Calculated properties

Compound	Symmetry	Case	Functional	Remark	Isotropic hyperfine parameter a for ²⁷Al [MHz]	Axial part b of the aluminum-27 hyperfine interaction (A∥ = A$_{iso}$ + 2b) [MHz]
theta-Al2O3	C2/m	Si on Al's site next to interstitial H, charge +1, spin 1/2, on the Al site with 4 O at a mean 1.77 Å, about C1 symmetry, nucleus: Al with 6 O at 1.86 to 1.99 Å, 4.0 Å from the atom with the most spin	HSE06	this charge is never the stable one; the isotropic part lacks core polarization	19.1	1.58
wurtzite aluminum nitride	P6$_{3}$mc	substitutional scandium impurity at the aluminum site next to an aluminum vacancy defect, charge -1, spin 1, about Cs symmetry, nucleus: Al with 4 N at 1.87 to 1.89 Å, 1.87 Å from the atom with the most spin, mean of 2 alike	HSE06	the isotropic part lacks core polarization	-14.6	0.52
HZO	Pc	substitutional aluminum impurity at the zirconium site next to a substitutional titanium impurity at the hafnium site, polar orthorhombic phase, Hf and Zr in alternate (001) planes, charge -2, spin 1/2, about C1 symmetry, nucleus: Al with 6 O at 1.91 to 2.12 Å, part of the defect, 4.11 Å from the atom with the most spin	r2SCAN on HSE06 geometries	the isotropic part lacks core polarization	0.42	0.28